According to r2SCAN, orthorhombic Al3 Ca2 Pd4 (space group No. 64) has a density of 6.01 g/cm³, an energy above competing phases of 10 meV/atom, a cohesive energy of 4.32 eV/atom and a states at Fermi level of 0.39 per eV per atom.

At the r2SCAN level, Mn12Fe17 (space group I-43m) shows a density of 7.44 g/cm³, an energy above competing phases of 180 meV/atom, a cohesive energy of 3.89 eV/atom and a states at Fermi level of 0.75 per eV per atom.

At the r²SCAN+rVV10 level, cubic Ag3 Na1 Te4 Ti1 (space group No. 215) shows a density of 5.39 g/cm³ and a cohesive energy of 3.33 eV/atom.

At the r2SCAN level, Sc2W3O12 (space group Pbcn) shows a density of 4.43 g/cm³, an energy above competing phases of -8 meV/atom and a cohesive energy of 6.68 eV/atom. When it is measured, the density is 4.49 g/cm³.

At the r2SCAN level, orthorhombic Ni1 Sc2 Si3 (space group No. 69) shows a density of 3.97 g/cm³, an energy above competing phases of 31 meV/atom, a cohesive energy of 5.22 eV/atom and a states at Fermi level of 0.46 per eV per atom.

At the r²SCAN+rVV10 level, tetragonal Al1 Na1 Se2 (space group No. 140) shows a density of 3.83 g/cm³, an energy above competing phases of 12 meV/atom and a cohesive energy of 3.77 eV/atom.

According to r²SCAN+rVV10, In3AsP2 (space group Cc) has a density of 5.06 g/cm³, an energy above competing phases of 2 meV/atom and a cohesive energy of 3.37 eV/atom.

At the r2SCAN level, monoclinic C14 Ta9 Zr9 (space group No. 12) (treated as non-magnetic) shows a density of 10.12 g/cm³, a cohesive energy of 8.03 eV/atom and a states at Fermi level of 0.241 per eV per atom.

According to r²SCAN+rVV10, trigonal Hf1 N2 Zn1 (space group No. 156) has a density of 9.43 g/cm³, an energy above competing phases of -67 meV/atom and a cohesive energy of 5.74 eV/atom.

According to r2SCAN, cubic Mg1 Mo2 O4 (space group No. 227) has a density of 5.73 g/cm³, an energy above competing phases of 185 meV/atom and a cohesive energy of 5.55 eV/atom.

At the r2SCAN level, SrPd3Bi2 (space group C2/m) shows a density of 9.81 g/cm³, an energy above competing phases of 12 meV/atom, a cohesive energy of 3.66 eV/atom and a states at Fermi level of 0.48 per eV per atom.

According to r2SCAN, HfMo2 (space group Fd-3m) has a density of 11.43 g/cm³, an energy above competing phases of -117 meV/atom, a cohesive energy of 6.04 eV/atom and a states at Fermi level of 0.47 per eV per atom. In experiments on HfMo2 (phase not stated), the density is 11.5 g/cm³ (approximate).

According to r2SCAN, hexagonal S2 Sc1 Tl1 (space group No. 194) has a density of 5.61 g/cm³, an energy above competing phases of -20 meV/atom and a cohesive energy of 4.60 eV/atom.

At the r2SCAN level, tetragonal Fe14 Ge1 In1 (space group No. 123) shows a density of 7.97 g/cm³, an energy above competing phases of 123 meV/atom, a cohesive energy of 4.38 eV/atom and a states at Fermi level of 0.61 per eV per atom.

According to r2SCAN, Cu2CdSnSeS3 (space group Cm) has a density of 5.04 g/cm³, an energy above competing phases of 18 meV/atom and a cohesive energy of 3.43 eV/atom.

At the r²SCAN+rVV10 level, rhombohedral manganese phosphorus triselenide (space group No. 148) shows a density of 4.58 g/cm³, an energy above competing phases of -61 meV/atom and a cohesive energy of 3.53 eV/atom.

According to r²SCAN+U, triclinic Co1 Li2 O20 P4 Ti4 (space group No. 1) has a density of 3.42 g/cm³ and an energy above competing phases of 6 meV/atom.

According to r2SCAN, cubic In1 Y4 Zn3 (space group No. 229) has a density of 5.82 g/cm³, an energy above competing phases of 31 meV/atom, a cohesive energy of 3.34 eV/atom and a states at Fermi level of 0.90 per eV per atom.

According to r2SCAN, rhombohedral Li2 O11 Ta4 (space group No. 167) has a density of 7.43 g/cm³, an energy above competing phases of 31 meV/atom and a cohesive energy of 6.88 eV/atom.

At the r²SCAN+rVV10 level, monoclinic Ag8 In7 Rh1 Se8 Te8 (space group No. 5) shows a density of 6.06 g/cm³, an energy above competing phases of 79 meV/atom and a cohesive energy of 3.19 eV/atom.

At the r²SCAN+U level, monoclinic In1 O2 V1 (space group No. 12) shows a density of 6.32 g/cm³, an energy above competing phases of 47 meV/atom and a states at Fermi level of 0.05 per eV per atom.

According to r2SCAN, B-type holmium oxide has a density of 9.33 g/cm³ and an energy above competing phases of 32 meV/atom. When Ho2O3 (cubic, Ia-3) is measured, the density is 8.41 g/cm³ (theoretical density).

At the r2SCAN level, orthorhombic P2 S6 Ti1 (space group No. 43) shows a density of 2.12 g/cm³, an energy above competing phases of -45 meV/atom and a cohesive energy of 3.93 eV/atom.

At the r2SCAN level, CeGa4 (space group Imma) shows a density of 7.05 g/cm³, an energy above competing phases of 41 meV/atom, a cohesive energy of 3.53 eV/atom and a states at Fermi level of 0.43 per eV per atom.

At the r²SCAN+rVV10 level, monoclinic Ga1 In1 Te1 (space group No. 11) shows a density of 6.07 g/cm³, an energy above competing phases of 100 meV/atom, a cohesive energy of 2.92 eV/atom and a states at Fermi level of 0.10 per eV per atom.

According to r²SCAN+rVV10, monoclinic Al1 I1 Te1 (space group No. 14) has a density of 4.36 g/cm³, an energy above competing phases of -29 meV/atom and a cohesive energy of 3.22 eV/atom.

At the r²SCAN+rVV10 level, rhombohedral K2 O6 Te1 Ti1 (space group No. 146) shows a density of 4.00 g/cm³, an energy above competing phases of -8 meV/atom and a cohesive energy of 4.80 eV/atom.

At the r²SCAN+rVV10 level, SrCa(CO3)2 (space group Pmc21) shows a density of 3.47 g/cm³, an energy above competing phases of 7 meV/atom and a cohesive energy of 6.16 eV/atom.

At the r2SCAN level, orthorhombic Ir1 Na1 O4 Y1 (space group No. 62) shows a density of 7.34 g/cm³, an energy above competing phases of 52 meV/atom and a cohesive energy of 5.52 eV/atom.

At the r2SCAN level, tetragonal Co1 Fe4 (space group No. 139) shows a density of 8.12 g/cm³, an energy above competing phases of -6 meV/atom, a cohesive energy of 4.79 eV/atom and a states at Fermi level of 0.41 per eV per atom.

At the r2SCAN level, L21 Co2MnAl shows a density of 7.33 g/cm³, an energy above competing phases of 7 meV/atom, a cohesive energy of 4.41 eV/atom and a states at Fermi level of 0.41 per eV per atom.

According to r²SCAN+rVV10, cubic barium cerate has a density of 6.22 g/cm³, an energy above competing phases of 51 meV/atom and a cohesive energy of 6.45 eV/atom. Measurements on BaCeO3 (tetragonal perovskite) find a density of 6.363 g/cm³ (theoretical density).